| compound | case | theory | remark | result |
|---|---|---|---|---|
| bare W(100) | one impact of a neutral 8 eV He atom, incident along the normal, on a line that passes 1.27 Å from W at the top and 1.01 Å from W 1.5 Å below the top, slab at 0 K, depths below the host's highest atom, negative above it | r2SCAN molecular dynamics | one trajectory, not a mean | lattice kinetic energy of the slab at time 19.6 fs 0.10 eV; lattice kinetic energy of the slab at time 24.9 fs 0.20 eV; lattice kinetic energy of the slab at time 34.2 fs 0.33 eV; lattice kinetic energy of the slab at time 41.9 fs 0.31 eV; lattice kinetic energy of the slab at time 49 fs 0.26 eV; lattice kinetic energy of the slab at time 55.8 fs 0.20 eV |
| restructured model of amorphous Si3N4 containing NH2 and NH | one impact of a neutral 25 eV Ar atom, incident along the normal, aimed at a point 0.1 Å from the middle of the widest gap between the top atoms, on a line that passes 1.87 Å from H 2.1 Å below the top and 0.54 Å from N 3.1 Å below the top, slab at 0 K, depths below the host's highest atom, negative above it | r2SCAN molecular dynamics | the total energy wasn't well conserved; one trajectory, not a mean; a learned potential made the glass | lattice kinetic energy of the slab at time 40.5 fs 9.41 eV; lattice kinetic energy of the slab at time 56.4 fs 5.84 eV; lattice kinetic energy of the slab at time 134.4 fs 7.11 eV; lattice kinetic energy of the slab at time 194.3 fs 7.22 eV; lattice kinetic energy of the slab at time 239.2 fs 6.57 eV; lattice kinetic energy of the slab at time 298.7 fs 5.72 eV |
| clean Pt(111) | one impact of a neutral 4 eV Xe atom, 45° off normal, 0 K slab, initial line of flight 1.31 and 1.61 Å from two Pt atoms of the top layer, depth z positive into the slab from the outermost host atom | r2SCAN molecular dynamics | one trajectory, not a mean | lattice kinetic energy of the slab at time 161 fs 0.45 eV; lattice kinetic energy of the slab at time 173 fs 0.53 eV; lattice kinetic energy of the slab at time 245 fs 0.42 eV; lattice kinetic energy of the slab at time 305 fs 0.43 eV; lattice kinetic energy of the slab at time 335 fs 0.63 eV; lattice kinetic energy of the slab at time 407 fs 0.69 eV |
| Si(100)-(2×1), with one Br on each dimer atom | one impact of a neutral 15 eV Ar atom, incident along the normal, aimed at a point 0.1 Å from the middle of the widest gap between the top atoms, on a line that passes 1.90 Å from Si 1.2 Å below the top and 0.15 Å from Si 2.5 Å below the top, slab at 0 K, depths below the host's highest atom, negative above it | r2SCAN molecular dynamics | the total energy wasn't well conserved; one trajectory, not a mean | lattice kinetic energy of the slab at time 49 fs 0.49 eV; lattice kinetic energy of the slab at time 57.1 fs 0.58 eV; lattice kinetic energy of the slab at time 76.8 fs 2.55 eV; lattice kinetic energy of the slab at time 121.8 fs 4.45 eV; lattice kinetic energy of the slab at time 289.8 fs 3.56 eV; lattice kinetic energy of the slab at time 493.5 fs 5.73 eV |